Computed values

Calculations on a ZnNi2V(110) slab in No. 123 (d_slab = 5.4 Å) with r2SCAN+rVV10 yield a surface energy σ of 2.67 J/m2.
With SevenNet-l3i5 (machine-learned potential), we obtain for a ZnAuFe(110) slab in No. 129 (d_slab = 8.3 Å) a surface energy σ of 1.03 J/m2.
With r2SCAN, we obtain for an ordered Cd0.6Hg0.4S(010) slab in No. 44 (d_slab = 10.3 Å) a surface energy σ of 0.26 J/m2.
Calculations on a CoCeC2(010) slab in No. 9 (d_slab = 13.0 Å) with SevenNet-0 (machine-learned potential) yield a surface energy σ of 1.28 J/m2.
With PET-MAD-S 1.6 (machine-learned potential), we obtain for a Pt2Ta(110) slab in No. 71 (d_slab = 11.4 Å) a surface energy σ of 1.93 J/m2.
Calculations on a Fe2CaSiP(100) slab in No. 107 (d_slab = 3.9 Å) with LDA+SOC (remark: doubtful: it includes the strain energy of another functional's geometry) yield a surface energy σ of 2.16 J/m2.
With PBEsol, we obtain for the (100) surface of TiPtAuCu in I-4m2 (7.8 Å film) a surface energy σ of 2.06 J/m2.
With r2SCAN, we obtain for a HgAs2(11-20) slab in No. 164 (d_slab = 11.1 Å) (remark: doubtful: it includes the strain energy of another functional's geometry) a surface energy σ of 0.13 J/m2.
With vdW-DF-C09, we obtain for a BiSnCs(10-10) slab in No. 186 (d_slab = 7.9 Å) a surface energy σ of 0.57 J/m2.
With r2SCAN+rVV10, we obtain for a CuNi3(110) slab in No. 123 (d_slab = 7.0 Å) a surface energy σ of 2.71 J/m2.
Calculations on an AlCuNi(001) slab in No. 63 (d_slab = 3.8 Å) with PBEsol yield a surface energy σ of 2.09 J/m2.
With PBEsol, we obtain for the (010) surface of HfPdSi2 in Pmc21 (13.9 Å film) a surface energy σ of 2.61 J/m2.